Formula; System; Theory; Remark; (0/-1) charge transition level above the VBM at +1% strain under uniaxial stress along [110], most favorable defect orientation [eV]
zinc-blende SiGe; Co dopant on a Si site, ordered alloy, lowest-energy configuration for each charge state; HSE; "it may have changed its form; not checked against measurements"; 0.304